isolated neutral Fe–Ga atom pair, CM-frame energies, classical scattering off the repulsive wall of the lowest electronic state found | scalar-relativistic r2SCAN (remark: not checked against measurements) | momentum-transfer cross section (at 100 eV): 3.53 Å² | momentum-transfer cross section (at 300 eV): 2.18 Å² | momentum-transfer cross section (at 1000 eV): 1.13 Å² | momentum-transfer cross section (at 3000 eV): 0.584 Å²
an isolated pair of neutral Cd and Cs atoms, lowest electronic state found, classical scattering by the repulsive part of the potential, by centre-of-mass energy | scalar-relativistic ωB97M-V (remark: not checked against measurements) | momentum-transfer cross section (at 100 eV): 5.72 Å² | momentum-transfer cross section (at 300 eV): 3.66 Å² | momentum-transfer cross section (at 1000 eV): 2.09 Å² | momentum-transfer cross section (at 3000 eV): 1.12 Å²
isolated neutral Ti–Hf atom pair, CM-frame energies, classical scattering off the repulsive wall of the lowest electronic state found | scalar-relativistic r2SCAN (remark: not checked against measurements) | momentum-transfer cross section (at 100 eV): 4.00 Å² | momentum-transfer cross section (at 300 eV): 2.56 Å² | momentum-transfer cross section (at 1000 eV): 1.45 Å² | momentum-transfer cross section (at 3000 eV): 0.777 Å²
isolated neutral Br–Sn atom pair, CM-frame energies, classical scattering off the repulsive wall of the lowest electronic state found | scalar-relativistic LDA (remark: not checked against measurements) | momentum-transfer cross section (at 100 eV): 4.91 Å² | momentum-transfer cross section (at 300 eV): 3.10 Å² | momentum-transfer cross section (at 1000 eV): 1.74 Å² | momentum-transfer cross section (at 3000 eV): 0.909 Å²
isolated neutral O–In atom pair, CM-frame energies, classical scattering off the repulsive wall of the lowest electronic state found | scalar-relativistic r2SCAN (remark: not checked against measurements) | momentum-transfer cross section (at 100 eV): 2.98 Å² | momentum-transfer cross section (at 300 eV): 1.75 Å² | momentum-transfer cross section (at 1000 eV): 0.874 Å² | momentum-transfer cross section (at 3000 eV): 0.398 Å²
an isolated pair of neutral Br and Mo atoms, lowest electronic state found, classical scattering by the repulsive part of the potential, by centre-of-mass energy | scalar-relativistic ωB97M-V (remark: not checked against measurements) | momentum-transfer cross section (at 100 eV): 4.73 Å² | momentum-transfer cross section (at 300 eV): 2.96 Å² | momentum-transfer cross section (at 1000 eV): 1.57 Å² | momentum-transfer cross section (at 3000 eV): 0.829 Å²
isolated neutral Mn–Os atom pair, CM-frame energies, classical scattering off the repulsive wall of the lowest electronic state found | scalar-relativistic CCSD(T) (remark: not checked against measurements; less sure, as one determinant describes the pair poorly) | momentum-transfer cross section (at 100 eV): 3.94 Å²
isolated neutral C–Cl atom pair, CM-frame energies, classical scattering off the repulsive wall of the lowest electronic state found | scalar-relativistic LDA (remark: not checked against measurements) | momentum-transfer cross section (at 100 eV): 1.98 Å² | momentum-transfer cross section (at 300 eV): 1.05 Å² | momentum-transfer cross section (at 1000 eV): 0.420 Å² | momentum-transfer cross section (at 3000 eV): 0.160 Å²
isolated neutral Br–Hf atom pair, CM-frame energies, classical scattering off the repulsive wall of the lowest electronic state found | scalar-relativistic CCSD(T) (remark: not checked against measurements; less sure, as one determinant describes the pair poorly) | momentum-transfer cross section (at 100 eV): 4.96 Å² | momentum-transfer cross section (at 300 eV): 3.12 Å² | momentum-transfer cross section (at 1000 eV): 1.74 Å²
an isolated pair of neutral Mo and Cs atoms, lowest electronic state found, classical scattering by the repulsive part of the potential, by centre-of-mass energy | scalar-relativistic MP2 (remark: not checked against measurements; less sure, as one determinant describes the pair poorly) | momentum-transfer cross section (at 100 eV): 5.66 Å² | momentum-transfer cross section (at 300 eV): 3.60 Å² | momentum-transfer cross section (at 1000 eV): 1.97 Å² | momentum-transfer cross section (at 3000 eV): 1.06 Å²
an isolated pair of neutral B and Sr atoms, lowest electronic state found, classical scattering by the repulsive part of the potential, by centre-of-mass energy | scalar-relativistic PBE0 (remark: not checked against measurements) | momentum-transfer cross section (at 100 eV): 2.52 Å² | momentum-transfer cross section (at 300 eV): 1.36 Å² | momentum-transfer cross section (at 1000 eV): 0.591 Å² | momentum-transfer cross section (at 3000 eV): 0.242 Å²
isolated neutral Rh–Hf atom pair, CM-frame energies, classical scattering off the repulsive wall of the lowest electronic state found | scalar-relativistic CCSD(T) (remark: not checked against measurements; less sure, as one determinant describes the pair poorly) | momentum-transfer cross section (at 100 eV): 4.65 Å² | momentum-transfer cross section (at 300 eV): 3.17 Å² | momentum-transfer cross section (at 1000 eV): 1.91 Å² | momentum-transfer cross section (at 3000 eV): 1.08 Å²
an isolated pair of neutral He and S atoms, lowest electronic state found, classical scattering by the repulsive part of the potential, by centre-of-mass energy | scalar-relativistic ωB97M-V (remark: not checked against measurements) | momentum-transfer cross section (at 100 eV): 1.08 Å² | momentum-transfer cross section (at 300 eV): 0.519 Å² | momentum-transfer cross section (at 1000 eV): 0.166 Å² | momentum-transfer cross section (at 3000 eV): 0.0478 Å²
isolated neutral Co–Ta atom pair, CM-frame energies, classical scattering off the repulsive wall of the lowest electronic state found | scalar-relativistic CCSD(T) (remark: not checked against measurements; less sure, as one determinant describes the pair poorly) | momentum-transfer cross section (at 100 eV): 3.85 Å² | momentum-transfer cross section (at 300 eV): 2.58 Å²
isolated neutral Ru–Pb atom pair, CM-frame energies, classical scattering off the repulsive wall of the lowest electronic state found | scalar-relativistic PBE0 (remark: not checked against measurements) | momentum-transfer cross section (at 100 eV): 5.69 Å² | momentum-transfer cross section (at 300 eV): 3.70 Å² | momentum-transfer cross section (at 1000 eV): 2.12 Å² | momentum-transfer cross section (at 3000 eV): 1.19 Å²
an isolated pair of neutral O and Rh atoms, lowest electronic state found, classical scattering by the repulsive part of the potential, by centre-of-mass energy | scalar-relativistic r2SCAN (remark: not checked against measurements) | momentum-transfer cross section (at 100 eV): 2.52 Å² | momentum-transfer cross section (at 300 eV): 1.56 Å² | momentum-transfer cross section (at 1000 eV): 0.816 Å² | momentum-transfer cross section (at 3000 eV): 0.373 Å²